DFT results

Q: What does r²SCAN+rVV10 give for a (110) slab of Cd2Sc2O (space group Fd-3m)?
A: The electron work function is 3.1 eV.

Task: estimate the r²SCAN+rVV10 result for Ga2HgS2 (space group C2/m).
Answer: calculated min. direct gap 1.10 eV

Task: estimate the r²SCAN result for a (110) slab of Al3Ru (space group Pm-3m).
Answer: surface energy γ 1.3 J/m²

Q: What does r²SCAN give for ordered Mg0.8Cd0.2Zn3Cu3Ag (space group R-3m)?
A: The formation energy is 0.0 eV/atom.

Task: estimate the r²SCAN result for IrBaLiF6 (space group F-43m).
Answer: cell volume per atom 14 Å^3/atom

Task: estimate the r²SCAN result for InMg2B2 (space group R-3m).
Answer: shear modulus μ 49 GPa and Young's modulus (Y) 124 GPa

Task: estimate the HSE06 result for Ta2PbO6 (space group R-3m).
Answer: calculated min. direct gap 4.66 eV

Task: estimate the r²SCAN, for the best-conducting or the mean polarisation result for Ca2Te5Cl2 (space group Cmcm) (remark: above a zero of ε1 at 4.19 eV that is too damped to count).
Answer: energy of the first plasmon for the polarisation of highest conductivity or averaged over polarisations 4.80 eV

Task: estimate the Boltzmann equation in PET-MAD, on a structure that the potential relaxed and DFT didn't result for RhNbGe (space group F-43m) (temperature: 300, grain: 20).
Answer: direction-averaged κL for 20 nm grains at 300 K from the phonon BTE with an MLIP 7.91 W/m·K

Q: What does HSE06 give for Ta3RhAlScO6F12 (space group P3)?
A: The calculated min. direct gap is 4.61 eV and the calculated band gap including spin-orbit coupling is 4.50 eV.

Q: What does r²SCAN give for a (312) slab of InZr6Sb (space group Pm-3)?
A: The surface energy γ is 1.6 J/m².

Q: What does r²SCAN+rVV10 give for Al6Sb4Te3 (space group R3)?
A: The magnetic moment per atom is 0.0 μB/atom.

Task: estimate the r²SCAN result for NaPO3 (space group P2_1/c).
Answer: incompressibility 36 GPa

Task: estimate the r²SCAN with the gap of HSE06, with independent particles result for Pt3PdK2S6 (space group R-3m).
Answer: k (film, λ = 193 nm) 1.10 and refractive index n of the film at 193 nm 2.02

Q: What does phonons alone in r²SCAN, at 300 K give for Zn4Rb3As4I (space group P4/mmm)?
A: The electron MFP at 300 K from r²SCAN is 8.7 nm.

Q: What does r²SCAN give for ordered Ta0.5Nb0.5O2 (space group C2/m)?
A: The electron-phonon coupling strength calculated with r2SCAN for 0.05 added electrons per atom is 0.25, the α²F-weighted log-average phonon energy from r2SCAN with 0.05 excess electrons per atom is 37.0 meV, the r2SCAN superconducting transition temperature from anisotropic theory with 0.05 added electrons per atom is 0.0 K and the r2SCAN superconducting transition temperature at a doping of 0.05 electrons per atom is 0.0 K.